Computed values

We ran ωB97M-V//r²SCAN+rVV10 with a CCSD(T) cluster correction on the reaction O-H* + Si(nPr)Cl3 → O-Si(nPr)Cl2* + HCl (first ligand exchange) on amorphous SiO₂ with 4.1 OH groups per square nanometer (surface supercell of 1.45 nm²) (remark: r2SCAN+rVV10 missed its lab check on barriers; a higher saddle may lie on the way; one patch of a glass that a learned potential made) and found that its activation energy from the adsorbed state is 1.42 eV, its transition state energy with respect to the isolated reactants is 0.57 eV, its ΔE‡_rev (adsorbed products) is 1.30 eV and its overall reaction barrier, maximum energy rise from any state to a subsequent state, including product desorption is 1.42 eV.